Ag1 La2 Pt1 (P2_1/m, #11) by DFT (r2SCAN) -> imaginary part of the interband dielectric function at 3 eV 7.4, imaginary part of the interband dielectric function at 5 eV 5.9
Ca1 Ga2 Pd2 Y1 (P-3m1, #164) by DFT (r2SCAN) -> imaginary part of the interband dielectric function at 0.5 eV 67, imaginary part of the interband dielectric function at 0.75 eV 28, imaginary part of the interband dielectric function at 1 eV 28, imaginary part of the interband dielectric function at 1.25 eV 20, imaginary part of the interband dielectric function at 1.5 eV 10, imaginary part of the interband dielectric function at 2 eV 6.2
Pt2 Rh3 Y8 (Cmmm, #65) by DFT (r2SCAN) -> imaginary part of the interband dielectric function at 3 eV 8.0, imaginary part of the interband dielectric function at 5 eV 8.9
Al1 Au2 Ca1 (R-3m, #166) by DFT (r2SCAN) -> imaginary part of the interband dielectric function at 0.5 eV 37, imaginary part of the interband dielectric function at 0.75 eV 20, imaginary part of the interband dielectric function at 1 eV 12, imaginary part of the interband dielectric function at 1.25 eV 7.1, imaginary part of the interband dielectric function at 1.5 eV 9.9, imaginary part of the interband dielectric function at 2 eV 6.1
Ga4 Zn2 Zr3 (C2/m, #12) by DFT (r2SCAN) -> imaginary part of the interband dielectric function at 3 eV 16, imaginary part of the interband dielectric function at 5 eV 14
Sc4Co3Ni (P4/mmm) by DFT (r2SCAN) -> imaginary part of the interband dielectric function at 0.5 eV 4.3, imaginary part of the interband dielectric function at 0.75 eV 9.1, imaginary part of the interband dielectric function at 1 eV 17, imaginary part of the interband dielectric function at 1.25 eV 19, imaginary part of the interband dielectric function at 1.5 eV 18, imaginary part of the interband dielectric function at 2 eV 14
La4Cu (I4/m) by DFT (r2SCAN) -> imaginary part of the interband dielectric function at 0.5 eV 81, imaginary part of the interband dielectric function at 0.75 eV 55, imaginary part of the interband dielectric function at 1 eV 43, imaginary part of the interband dielectric function at 1.25 eV 38, imaginary part of the interband dielectric function at 1.5 eV 33, imaginary part of the interband dielectric function at 2 eV 23
Co8FeS8 (Fm-3m) by DFT (r2SCAN) -> imaginary part of the interband dielectric function at 0.5 eV 38, imaginary part of the interband dielectric function at 0.75 eV 41, imaginary part of the interband dielectric function at 1 eV 28, imaginary part of the interband dielectric function at 1.25 eV 19, imaginary part of the interband dielectric function at 1.5 eV 17, imaginary part of the interband dielectric function at 2 eV 37
Al1 Cu9 Sr2 (Cmmm, #65) by DFT (r2SCAN) -> imaginary part of the interband dielectric function at 3 eV 6.3, imaginary part of the interband dielectric function at 5 eV 4.8
Cu4 Ge1 Zn2 (Cmmm, #65) by DFT (r2SCAN) -> imaginary part of the interband dielectric function at 3 eV 9.4, imaginary part of the interband dielectric function at 5 eV 6.0
Ir1 La1 Pt1 (P-6m2, #187) by DFT (r2SCAN) -> imaginary part of the interband dielectric function at 3 eV 22, imaginary part of the interband dielectric function at 5 eV 7.0
Ba3 Ga9 Pd2 (Immm, #71) by DFT (r2SCAN) -> imaginary part of the interband dielectric function at 3 eV 11, imaginary part of the interband dielectric function at 5 eV 6.2
Ge3 La2 Pt4 Ta1 (P-4m2, #115) by DFT (r2SCAN) -> imaginary part of the interband dielectric function at 0.5 eV 45, imaginary part of the interband dielectric function at 0.75 eV 22, imaginary part of the interband dielectric function at 1 eV 17, imaginary part of the interband dielectric function at 1.25 eV 16, imaginary part of the interband dielectric function at 1.5 eV 18, imaginary part of the interband dielectric function at 2 eV 16
Ag5 Au1 Zn6 (Cmmm, #65) by DFT (r2SCAN) -> imaginary part of the interband dielectric function at 0.5 eV 36, imaginary part of the interband dielectric function at 0.75 eV 9.2, imaginary part of the interband dielectric function at 1 eV 3.8, imaginary part of the interband dielectric function at 1.25 eV 2.0, imaginary part of the interband dielectric function at 1.5 eV 1.3, imaginary part of the interband dielectric function at 2 eV 4.6
Cu4AlS4 (I-42m) by DFT (r2SCAN) -> imaginary part of the interband dielectric function at 0.5 eV 8.7, imaginary part of the interband dielectric function at 0.75 eV 2.3, imaginary part of the interband dielectric function at 1 eV 1.1, imaginary part of the interband dielectric function at 1.25 eV 0.53, imaginary part of the interband dielectric function at 1.5 eV 0.31, imaginary part of the interband dielectric function at 2 eV 0.21
Br5 Cl2 Cs3 Tl2 (I4/mmm, #139) by r2SCAN+rVV10 -> imaginary part of the interband dielectric function at 0.5 eV 6.3, imaginary part of the interband dielectric function at 0.75 eV 0.69, imaginary part of the interband dielectric function at 1 eV 0.00, imaginary part of the interband dielectric function at 1.25 eV 0.00, imaginary part of the interband dielectric function at 1.5 eV 0.00, imaginary part of the interband dielectric function at 2 eV 0.42
Ag1 In2 Mg1 Te4 (Fmm2, #42) by r2SCAN+rVV10 -> imaginary part of the interband dielectric function at 3 eV 4.8, imaginary part of the interband dielectric function at 5 eV 10
half-Heusler LaPtBi by r2SCAN+rVV10 -> imaginary part of the interband dielectric function at 0.5 eV 7.7, imaginary part of the interband dielectric function at 0.75 eV 9.1, imaginary part of the interband dielectric function at 1 eV 10, imaginary part of the interband dielectric function at 1.25 eV 12, imaginary part of the interband dielectric function at 1.5 eV 19, imaginary part of the interband dielectric function at 2 eV 29
La6Ag5 (Immm) by DFT (r2SCAN) -> imaginary part of the interband dielectric function at 3 eV 7.1, imaginary part of the interband dielectric function at 5 eV 4.1
Al20 Th1 V2 (Fd-3m, #227) by DFT (r2SCAN) -> imaginary part of the interband dielectric function at 0.5 eV 151, imaginary part of the interband dielectric function at 0.75 eV 131, imaginary part of the interband dielectric function at 1 eV 92, imaginary part of the interband dielectric function at 1.25 eV 65, imaginary part of the interband dielectric function at 1.5 eV 45, imaginary part of the interband dielectric function at 2 eV 25
Ga2 Pd1 Sr2 Zn1 (Ibam, #72) by DFT (r2SCAN) -> imaginary part of the interband dielectric function at 0.5 eV 78, imaginary part of the interband dielectric function at 0.75 eV 34, imaginary part of the interband dielectric function at 1 eV 21, imaginary part of the interband dielectric function at 1.25 eV 15, imaginary part of the interband dielectric function at 1.5 eV 20, imaginary part of the interband dielectric function at 2 eV 16
Fe3 Sc1 Si2 (P6/mmm, #191) by DFT (r2SCAN) -> imaginary part of the interband dielectric function at 3 eV 13, imaginary part of the interband dielectric function at 5 eV 7.3
Y2Pt5B (Cm) by DFT (r2SCAN) -> imaginary part of the interband dielectric function at 3 eV 12, imaginary part of the interband dielectric function at 5 eV 8.8
Ba3 In8 Zn3 (Immm, #71) by DFT (r2SCAN) -> imaginary part of the interband dielectric function at 0.5 eV 87, imaginary part of the interband dielectric function at 0.75 eV 64, imaginary part of the interband dielectric function at 1 eV 44, imaginary part of the interband dielectric function at 1.25 eV 36, imaginary part of the interband dielectric function at 1.5 eV 31, imaginary part of the interband dielectric function at 2 eV 25
Au1 Y1 (Cmcm, #63) by DFT (r2SCAN) -> imaginary part of the interband dielectric function at 3 eV 4.6, imaginary part of the interband dielectric function at 5 eV 6.7
MgMoFe4 (F-43m) by DFT (r2SCAN) -> imaginary part of the interband dielectric function at 0.5 eV 61, imaginary part of the interband dielectric function at 0.75 eV 64, imaginary part of the interband dielectric function at 1 eV 44, imaginary part of the interband dielectric function at 1.25 eV 37, imaginary part of the interband dielectric function at 1.5 eV 37, imaginary part of the interband dielectric function at 2 eV 24
Al1 Ni5 Zn4 (P4/mmm, #123) by DFT (r2SCAN) -> imaginary part of the interband dielectric function at 3 eV 6.7, imaginary part of the interband dielectric function at 5 eV 7.9
Co3 Cr1 (Pmmn, #59) by DFT (r2SCAN) -> imaginary part of the interband dielectric function at 3 eV 18, imaginary part of the interband dielectric function at 5 eV 6.1
MnRuRhGa (F-43m) by DFT (r2SCAN) -> imaginary part of the interband dielectric function at 0.5 eV 37, imaginary part of the interband dielectric function at 0.75 eV 32, imaginary part of the interband dielectric function at 1 eV 39, imaginary part of the interband dielectric function at 1.25 eV 31, imaginary part of the interband dielectric function at 1.5 eV 31, imaginary part of the interband dielectric function at 2 eV 23
Mg4Pd3Sn8 (P-4m2) by DFT (r2SCAN) -> imaginary part of the interband dielectric function at 3 eV 12, imaginary part of the interband dielectric function at 5 eV 4.0
ordered CaCu2Sn1.5Ge0.5 (P-4m2, #115) by DFT (r2SCAN) -> imaginary part of the interband dielectric function at 3 eV 11, imaginary part of the interband dielectric function at 5 eV 6.0
Ca3In8 (C2/m) by DFT (r2SCAN) -> imaginary part of the interband dielectric function at 0.5 eV 82, imaginary part of the interband dielectric function at 0.75 eV 45, imaginary part of the interband dielectric function at 1 eV 35, imaginary part of the interband dielectric function at 1.25 eV 28, imaginary part of the interband dielectric function at 1.5 eV 24, imaginary part of the interband dielectric function at 2 eV 23